Computed values

Compound; Case; Functional; Remark; Result
AlCl3 on the bare tungsten (110) surface; molecular adsorbate, areal density 0.88 nm⁻²; r2SCAN+rVV10; at best metastable, as a reacted form is lower in r2SCAN+rVV10; "deformation energy of the surface 0.16 eV; deformation energy of the adsorbate 1.62 eV; interaction energy of the deformed adsorbate and surface -4.49 eV; nonlocal dispersion term of the adsorption energy -0.50 eV; zero-point energy change on adsorption 0.01 eV; highest harmonic wavenumber of the adsorbate 530 cm-1"
CF3COOH/α-quartz SiO2(0001), geminal silanol density 9.7 nm⁻²; molecular adsorbate, areal density 0.70 nm⁻²; r2SCAN+rVV10; -; "deformation energy of the surface 0.27 eV; deformation energy of the adsorbate 0.08 eV; interaction energy of the deformed adsorbate and surface -0.99 eV; nonlocal dispersion term of the adsorption energy -0.20 eV"
GaCl3 on amorphous Al2O3 with 7.2 OH/nm²; molecular adsorbate, areal density 0.90 nm⁻²; r2SCAN+rVV10; "one small patch, and a learned potential made the glass; the surface is metastable, as it has a lower form; a bond of the surface opens"; "deformation energy of the surface 0.35 eV; deformation energy of the adsorbate 0.45 eV; interaction energy of the deformed adsorbate and surface -3.05 eV; nonlocal dispersion term of the adsorption energy -0.35 eV; zero-point energy change on adsorption 0.03 eV; highest harmonic wavenumber of the adsorbate 421 cm-1"
HF on the bare palladium (111) surface; molecular adsorbate, areal density 0.95 nm⁻²; r2SCAN+rVV10; -; "deformation energy of the surface 0.00 eV; deformation energy of the adsorbate 0.02 eV; interaction energy of the deformed adsorbate and surface -0.29 eV; nonlocal dispersion term of the adsorption energy -0.08 eV; zero-point energy change on adsorption 0.01 eV; highest harmonic wavenumber of the adsorbate 3639 cm-1"
SiF4 adsorbed on β-Si3N4(0001) with 6.0 NH2 and 6.0 NH per nm²; coverage 0.67 per nm², intact; r2SCAN+rVV10; -; "deformation energy of the surface 0.54 eV; deformation energy of the adsorbate 2.55 eV; interaction energy of the deformed adsorbate and surface -3.89 eV; nonlocal dispersion term of the adsorption energy -0.26 eV; zero-point energy change on adsorption 0.02 eV; highest harmonic wavenumber of the adsorbate 927 cm-1"
WOCl4 on clean RuAl(110); molecular adsorbate, areal density 1.00 nm⁻²; r2SCAN+rVV10; at best metastable, as a reacted form is lower in r2SCAN+rVV10; "deformation energy of the surface 0.61 eV; deformation energy of the adsorbate 2.93 eV; interaction energy of the deformed adsorbate and surface -7.06 eV; nonlocal dispersion term of the adsorption energy -0.73 eV; zero-point energy change on adsorption 0.00 eV; highest harmonic wavenumber of the adsorbate 714 cm-1"
HCHO on amorphous HfO2 with 6.7 OH/nm²; molecular adsorbate, areal density 0.84 nm⁻²; r2SCAN+rVV10; "one small patch, and a learned potential made the glass; at best metastable, as a reacted form is lower in r2SCAN+rVV10; a bond of the surface opens"; "deformation energy of the surface 2.00 eV; deformation energy of the adsorbate 1.50 eV; interaction energy of the deformed adsorbate and surface -4.48 eV; nonlocal dispersion term of the adsorption energy -0.15 eV; zero-point energy change on adsorption 0.17 eV; highest harmonic wavenumber of the adsorbate 2988 cm-1"
AlMe2Cl adsorbed on Ge(100)-(2×1), with one OH and one H on each dimer, and every OH on the same side of the row; molecular adsorbate, areal density 0.78 nm⁻²; r2SCAN+rVV10; -; "deformation energy of the surface 0.24 eV; deformation energy of the adsorbate 0.45 eV; interaction energy of the deformed adsorbate and surface -2.61 eV; nonlocal dispersion term of the adsorption energy -0.34 eV"